amorphous In-Ga-Zn-O (In:Ga:Zn = 1:3:2), O atom (bonded to 3 Ga; 3.16 Å from the defect) at an O vacancy with one H 2.2 Å away (charge -1; as H on metal; the missing O was bonded to 3 Ga; the metals nearest to the vacant site are Ga at 1.6 Å, Ga at 1.6 Å, Ga at 2.5 Å, Ga at 3.2 Å and Ga at 3.3 Å) / LAK on r²SCAN geometries (remark: such values missed their lab check; a learned potential made the glass; metals trap two of the electrons, and in HSE06 such forms are almost never as stable as charge +1) / quadrupole coupling C_Q of ¹⁷O: 4.27 MHz
MoBr$_{4}$* → MoBr$_{3}$* + Br* on Mo(110) precovered with 10.7 Si/nm², slab cell with a surface area of 1.12 nm² / optB88-vdW//rev-vdW-DF2 (remark: the same calculation in rev-vdW-DF2 missed its lab check on clean surfaces' barriers; the clean surface's value is doubtful; no saddle was found on the path) / energy of the proposed path's top less that on the clean surface, both relative to the gas: 3.88 eV
baddeleyite-type HfO$_{2}$, niobium-vacancy pair (Nb$_\text{Hf}$–V$_\text{O}$), charge +1, on the O site with 4 Hf at 2.14 to 2.25 Å, atom: Hf with 6 O at 2.04 to 2.20 Å, 2.2 Å from the defect / r²SCAN ΔSCF (remark: such values missed their lab check, which had only other elements; the frozen core may make Hf's shifts 10 to 20% too large) / core-level Hf 4f binding-energy shift (relative to the perfect crystal): -0.22 eV / initial-state part of the Hf 4f shift (relative to the perfect crystal): 0.13 eV / final-state (screening) part of the Hf 4f shift (relative to the perfect crystal): -0.35 eV
gaseous SeMePh, name: methyl(phenyl)selenium / ωB97X-D3(BJ) / Hirshfeld charge on the Se atom: 0.02 e / Hirshfeld charge on the methyl ligand: 0.03 e / Hirshfeld charge on the phenyl ligand: -0.05 e
initially bare W(110), after adding 14.2 O per nm², one impact of a neutral 15 eV Ar atom, incident along the normal, aimed at a point 0.1 Å from the highest atom, which is O, on a line that passes 0.11 Å from O 1.2 Å above the top and 1.60 Å from W at the top, slab at 0 K, depths below the host's highest atom, negative above it / r²SCAN molecular dynamics (remark: one trajectory, not a mean) / kinetic energy of the projectile (at 1.3 fs): 15.01 eV / kinetic energy of the projectile (at 8.9 fs): 14.87 eV / kinetic energy of the projectile (at 16.6 fs): 13.45 eV / kinetic energy of the projectile (at 26.3 fs): 5.80 eV / kinetic energy of the projectile (at 28.1 fs): 4.24 eV / kinetic energy of the projectile (at 67.9 fs): 0.15 eV
wurtzite GaN, phosphorus-nitrogen pair (P$_\text{N}$–N$_\text{i}$), charge 0, Cs symmetry, local vibrational mode: the 2nd highest of 4 / PBEsol at r²SCAN's lattice / harmonic wavenumber: 774 cm-1
a single Mo adatom on Al(111) with Ta in a quarter of its top layer / transition-state theory on RPBE with r²SCAN+rVV10's prefactor (remark: not checked against measurements; the added element's arrangement is assumed) / rate per path of hopping in the easiest direction (25 °C): 9.1e-07 s⁻¹ / rate per path of hopping in the easiest direction (100 °C): 0.0061 s⁻¹ / rate per path of hopping in the easiest direction (250 °C): 140 s⁻¹ / rate per path of hopping in the easiest direction (400 °C): 37000 s⁻¹
a-InZnO (In:Zn = 1:3), O atom (bonded to 1 In and 3 Zn; 3.33 Å from the defect) at an O vacancy (charge 0; the missing O was bonded to 4 Zn; nearest metals Zn at 1.2 Å, Zn at 1.5 Å, Zn at 2.6 Å, Zn at 3.0 Å and Zn at 3.0 Å) / r2SCAN (remark: such values missed their lab check; a learned potential made the glass; it may ionize in a larger cell; includes a lasting rearrangement of the glass) / quadrupole coupling C_Q of ¹⁷O: 2.20 MHz / field-gradient asymmetry η: 0.22
NiCl2(10-14) with one added NiCl2 unit, reaction Ni* + 2 Cl* + NMe3(g) → NiCl2(NMe3)(g) at the added Ni atom (originally bonded to 4 Cl), 1.44 nm² cell / rev-vdW-DF2//r²SCAN+rVV10 (remark: not checked against measurements) / overall reaction energy per atom removed: -0.13 eV
hydroxylated MgO(111), with 13.1 bridging OH per nm², reaction O-H* + ZnEt2 → O-ZnEt* + C2H6 (first ligand exchange), A$_{cell}$ = 0.91 nm² / HSE06-D3(BJ)//r²SCAN+rVV10 (remark: not checked against measurements) / adsorption energy before reaction (negative if bound): -0.90 eV / reaction energy (from the separated reactants to the separated products): -1.46 eV / reaction energy (from the separated reactants to the adsorbed products, before desorption): -1.80 eV / desorption energy of the gaseous product: 0.35 eV
alpha-Al$_{2}$O$_{3}$ (R-3c, No. 167), zinc-vacancy pair (Zn$_\text{Al}$–V$_\text{Al}$), charge -2, spin 1, about C1 symmetry, nucleus: Al with 6 O at 1.83 to 1.96 Å, 4.66 Å from the atom with the most spin / r²SCAN on HSE06 geometries / quadrupole coupling eQVzz/h of ²⁷Al: -2.43 MHz / net spin on the atom (in its Voronoi cell): -0.004 electrons
clean ZrN(100) surface after uptake of 2.4 S atoms/nm², reaction S(g) → S(surface), 0.84 nm² slab cell / rev-vdW-DF2//r²SCAN+rVV10 (remark: not checked against measurements) / mean reaction energy (from zero up to this coverage): -4.64 eV
layered hexagonal (held flat) Zn0.67Mg0.33O with Sr on 4.17% of the cation sites, stress-free, one quasi-random Zn30Mg16Sr2O48 cell / r²SCAN+rVV10 / effective coordination number of Zn: 4.5 / mean bond length of Zn: 2.038 Å / effective coordination number of Mg: 4.7 / mean bond length of Mg: 2.036 Å / effective coordination number of Sr: 5.0 / mean bond length of Sr: 2.315 Å
(CH3)3CNH2 adsorbed on Ir(111) precovered with 6.8 Cl per nm², 1.03 nm² cell / RPBE//rev-vdW-DF2 (remark: the same calculation in rev-vdW-DF2 missed its lab check on clean surfaces) / adsorption energy (negative if bound): 0.28 eV / change in adsorption energy from the clean surface (positive if weaker): 0.70 eV
a-InZnO (In:Zn = 1:2), Zn atom (bonded to 3 O and 1 H; to 4 O without the defect; 1.82 Å from the defect) at an O vacancy holding one H (charge +1; as H on metal; the missing O was bonded to 4 Zn; nearest metals Zn at 1.8 Å, Zn at 1.8 Å, Zn at 2.0 Å, Zn at 2.4 Å and Zn at 3.1 Å) / HSE06 on r²SCAN geometries (remark: such values missed their lab check; a learned potential made the glass) / quadrupole coupling C_Q of ⁶⁷Zn: 21.9 MHz
c-Si, tungsten at a substitutional site, charge -1, spin 1/2, about D2d symmetry, nucleus: Si with 4 Si at 2.35 to 2.36 Å, 7.71 Å from the atom with the most spin, mean of 4 alike / r²SCAN on HSE06 geometries / net spin on the atom (in its Voronoi cell): 0.002 electrons
bare GaAs(110), F atom (bonded to C; F-C 1.37 Å; one of 4 alike) of intact adsorbed hexafluorobutadiene, coverage 0.74 per nm² / r²SCAN ΔSCF on r²SCAN+rVV10 geometries (remark: its lab check passed, but had no case like this) / core-level F 1s binding energy (from the vacuum level of the adsorbate-free surface, calibrated to one measured line): 691.65 eV
InGaZnO$_{4}$ (amorphous, quench rate = 3 K/ps), Zn atom (bonded to 4 O and 1 H; to 4 O without the defect; 1.84 Å from the defect) at an O vacancy with one H 3.4 Å away (charge -1; as H on metal; the missing O was bonded to 2 Ga and 2 Zn; the metals nearest to the vacant site are Zn at 1.3 Å, Zn at 1.6 Å, Ga at 2.3 Å, In at 2.8 Å and Ga at 3.2 Å) / r2SCAN (remark: not checked against measurements; a learned potential made the glass; it may ionize in a larger cell; metals trap two of the electrons, and in HSE06 such forms are almost never as stable as charge +1; without the cell's charged background, about 0.2 eV higher per unit of positive charge; with the core hole its sign may differ) / initial-state Zn 1s binding-energy shift (relative to its element's mean in the defect-free film): -0.02 eV / initial-state Zn 1s binding-energy shift (relative to the same atom without the defect): 0.04 eV
near-interface H-decorated C_Si defect in the polar-face SiO$_{2}$/4H-SiC stack, 4H-SiC(000-1) C-face/SiO$_{2}$, interface no. 2, 3.8 Å on the semiconductor side / TASK (remark: one site in one model; the passivant doesn't stay bonded at the defect; the same calculation in HSE06 missed its lab check) / transition level above valence band of 4H-SiC (+1/0): 1.20 eV / transition level above valence band of 4H-SiC (0/-1): 2.44 eV
amorphous In-Ga-Zn oxide (In:Ga:Zn = 2:3:1), In atom (with a share of the trapped electrons; neighbours O at 2.18, 2.19, 2.23 and 2.24 Å; nearest metal Ga at 2.69 Å; 3.87 Å from the defect) at an O vacancy holding one H (charge -1; as H on metal; the missing O was bonded to 1 In, 1 Ga and 2 Zn; nearest metals Zn at 1.8 Å, Zn at 1.9 Å, Ga at 2.1 Å, In at 2.4 Å and In at 3.4 Å) / HSE06 ΔSCF on r²SCAN geometries (remark: not checked against measurements; a learned potential made the glass; metals trap two of the electrons, and in HSE06 such forms are almost never as stable as charge +1; without the cell's charged background, about 0.2 eV higher per unit of positive charge) / core-level In 3d binding-energy shift (relative to its element's mean in the defect-free film): -0.67 eV
diamond-cubic Ge, indium-sulfur pair (In$_\text{Ge}$–S$_\text{Ge}$), most stable geometry for each charge state / HSE06 / transition level above the valence band top at a hydrostatic volume change of -1.5% (0/-1): 0.731 eV / transition level above the valence band top at -2% biaxial strain in the (001) plane in the most favourable orientation (0/-1): 0.539 eV
reaction Ni(Me-amd)* → Ni* + Me-amd* on Si-terminated NiSi2(111) precovered with 5.2 Cl per nm², 1.15 nm² cell, Me-amd: N,N'-dimethylacetamidinate / r²SCAN+rVV10//rev-vdW-DF2 (remark: the same calculation in rev-vdW-DF2 missed its lab check on clean surfaces' barriers) / activation barrier from the adsorbed reactant: 1.72 eV / reverse activation barrier from the separately adsorbed products: 1.93 eV
W2N (I41/amd), Mn on W's site / r2SCAN (remark: not checked against measurements; the host's order may not be its lowest; the ideal crystal is unstable in this method) / solution energy (against bulk Mn and bulk W): -0.67 eV
bare (111)-oriented copper surface, surface Cu atom (bonded to 9 Cu, and to Cl and W of the adsorbate; 0.1 Å above the adsorbate-free surface's top heavy atom; one of 3 alike) beside the adsorbed product of the step WCl5 → WCl4* + Cl*, at a coverage of 1.14/nm² / PBEsol ΔSCF on r²SCAN+rVV10 geometries (remark: its lab check passed, but had no case like this; may be in another magnetic state; the product may have lower forms) / core-level Cu 2p3/2 binding energy (from the Fermi level, calibrated to one measured line): 932.52 eV / core-level Cu 2p3/2 binding-energy shift (relative to the substrate's own line): -0.29 eV
exchange reaction Mo(CH$_{2}$CHCH$_{2}$)$_{4}$(g) + Si$_{2}$H$_{6}$(g) → MoH(CH$_{2}$CHCH$_{2}$)$_{3}$(g) + CH$_{2}$CHCH$_{2}$SiH$_{2}$SiH$_{3}$(g) / transition-state theory with Eckart tunneling on ωB97M-V//ωB97X-D3(BJ) (remark: not checked against measurements; part of the path wasn't followed, so the barrier may be higher) / log10 of the reaction probability per collision (100 °C, high-pressure limit): -22.6 / log10 of the reaction probability per collision (200 °C, high-pressure limit): -18.8 / log10 of the reaction probability per collision (300 °C, high-pressure limit): -16.4 / log10 of the reaction probability per collision (400 °C, high-pressure limit): -14.7
the gas-phase protolysis GaF3 + (CH3)3CNH2 → Ga((CH3)3CNH)F2 + HF / collision-limit rate theory on PBE0-D3(BJ)//ωB97X-D3(BJ) (remark: the same calculation in ωB97M-V missed its lab check on rates; no saddle was found, and the real rate may be far lower; the pair may be trapped as a complex) / log10 of an upper bound on the rate constant in cm³ molecule⁻¹ s⁻¹ (100 °C, high-pressure limit): -12.1 / log10 of an upper bound on the rate constant in cm³ molecule⁻¹ s⁻¹ (200 °C, high-pressure limit): -11.6 / log10 of an upper bound on the rate constant in cm³ molecule⁻¹ s⁻¹ (300 °C, high-pressure limit): -11.3 / log10 of an upper bound on the rate constant in cm³ molecule⁻¹ s⁻¹ (400 °C, high-pressure limit): -11.1
simulation model 2 of a non-crystalline SiO$_{2}$ layer over non-crystalline InGaZnO$_{4}$, O vacancy with added 2 F (charge 0; 1.8 Å into the amorphous SiO2 from the interface; nearest its centre are F at 1.0 Å, Si at 1.6 Å and F at 1.8 Å) in a stack / PBEsol on HSE06 geometries (remark: atoms' shifts narrowly missed their lab check; one small model of the interface) / initial-state O 1s binding-energy shift caused by the defect (one atom 2.6 Å from the defect's centre): -0.46 eV / initial-state Si 2p binding-energy shift caused by the defect (one atom 2.9 Å from the defect's centre): 0.16 eV / initial-state O 1s binding-energy shift caused by the defect (one atom 2.9 Å from the defect's centre): 0.27 eV / initial-state O 1s binding-energy shift caused by the defect (one atom 3.0 Å from the defect's centre): 0.27 eV / initial-state Si 2p binding-energy shift caused by the defect (one atom 3.1 Å from the defect's centre): 0.02 eV / initial-state O 1s binding-energy shift caused by the defect (one atom 3.2 Å from the defect's centre): -0.16 eV
reaction ZrSi2(s) + SiCl4(g) → 3 Si(s) + ZrCl4(g) / RPBE//rev-vdW-DF2 (remark: this method missed its lab check, putting depositions too far uphill) / electronic reaction energy: -0.86 eV / reaction free energy with each gas at 1 bar (200 °C): -0.99 eV / reaction free energy with each gas at 1 bar (300 °C): -1.02 eV / reaction free energy with each gas at 1 bar (400 °C): -1.05 eV
(V_N + O) near the interface of polar-oriented Al$_{0.25}$Ga$_{0.75}$N with overlying SiO$_{2}$, within Al$_{0.25}$Ga$_{0.75}$N at 1.3 Å from interface 1, formed by SiO$_{2}$ and the metal-polar (0001) surface of Al$_{0.25}$Ga$_{0.75}$N / HSE06 (remark: one site in one model; this method missed its lab check) / isotropic Ga-69 hyperfine coupling of the atom with the most spin (charge state 0): 5081.6 MHz
amorphous In-Ga-Zn-O (In:Ga:Zn = 4:1:1), In atom (neighbours O at 2.04, 2.06, 2.20, 2.25, 2.43 and 2.45 Å; nearest metal Zn at 2.94 Å; 5.48 Å from the defect) at an O vacancy with one H 4.0 Å away (charge 0; as H on metal; the missing O was bonded to 3 In and 1 Ga; the metals nearest to the vacant site are In at 1.8 Å, In at 1.9 Å, In at 2.5 Å, In at 3.3 Å and In at 3.4 Å) / LAK on r²SCAN geometries (remark: not checked against measurements; a learned potential made the glass; it may ionize in a larger cell; the isotropic part lacks core polarization; this form is never the stable one in HSE06) / isotropic ¹¹⁵In hyperfine coupling: 44.4 MHz / principal ¹¹⁵In hyperfine value (smallest in size): 42.6 MHz / principal ¹¹⁵In hyperfine value (middle in size): 42.9 MHz / principal ¹¹⁵In hyperfine value (largest in size): 47.8 MHz
gas-phase conversion of Nb(CH$_{3}$O)$_{5}$ to Nb(CH$_{3}$O)$_{4}$Cl via protonolysis by HCl with release of CH$_{3}$OH / ωB97X-D3(BJ) / Nb-Cl distance (new bond in the first product): 2.39 Å / Nb-Cl Mayer bond order (new bond in the first product): 0.84 / Hirshfeld charge on the Nb in the first product: 0.94 e / H-O distance (new bond in the second product): 0.96 Å / H-O Mayer bond order (new bond in the second product): 0.98
orthorhombic Hf0.5Zr0.5O2(100) on amorphous SiO2, O atom (bonded to 2 Si at 1.62 to 1.63 Å with an angle of 143°; 5.2 Å from the defect's centre; 4.5 Å into the amorphous SiO2 from the other interface) at an O vacancy (charge 0; 4.6 Å into the amorphous SiO2 from the interface) in a stack / HSE06 ΔSCF (remark: atoms' shifts narrowly missed their lab check; one small model of the interface; the alloy is an ordered stand-in) / core-level O 1s binding-energy shift (relative to the same atom without the defect): -0.03 eV